DFT results

* bare, distorted (100) surface of cubic TaN, surface Ta atom (bonded to 5 N, and to In of the adsorbate; 0.7 Å below the adsorbate-free surface's top heavy atom) beside reacted InCl3 (split into Cl2In (on Ta) and Cl (on Ta)), coverage 0.65 per nm²: PBEsol ΔSCF on r2SCAN+rVV10 geometries (remark: its lab check passed, but had no case like this; the thin slab distorts; the surface is metastable, as it has a lower form; the slab is probably too thin, so it may be 0.4 eV off; its calibration, in a metal, may not carry over; other products may be lower) E_B(Ta 4f7/2) (E_F = 0, calibrated to one experimental line) 23.65 eV
* the reaction HCOOH* → HCOO* + H* on Ru(0001) precovered with 0.6 cymene per nm², 1.59 nm² cell, cymene: p-cymene: optB88-vdW//rev-vdW-DF2 (remark: the same calculation in rev-vdW-DF2 missed its lab check on clean surfaces' barriers) E_TS − E_IS, with the adsorbed reactant as initial state 0.25 eV, reverse activation barrier from the separately adsorbed products 1.35 eV
* Ti at the coincidence interface of Rh(111) with Ti(0001), one solute atom per 1.00 nm², matched at 16:13 surface cells, rotated by 13.9°, Ti strained by 1.6% and 1.6%: r2SCAN (remark: not checked against measurements; an idealized interface, with no sites tried inside the Ti) segregation energy at the most stable site, relative to a substitutional site in bulk Rh (negative = favorable segregation) 0.20 eV
* migration of fluorine in the plane of the coincidence interface between Rh(111) and the Ti-terminated (111) face of TiN, matched at 16:13 surface cells, rotated by 13.9°, TiN strained by -0.4% and -0.4%: PBEsol (remark: the same calculation in r2SCAN missed its lab check; an idealized interface) E_m(F_Rh–V_Rh) along [1̄01] 2.51 eV, E_m(F_Rh–V_Rh) along [12̄1] 2.51 eV, activation energy for migration of interstitial F along [1̄01] 1.80 eV, activation energy for migration of interstitial F along [12̄1] 1.80 eV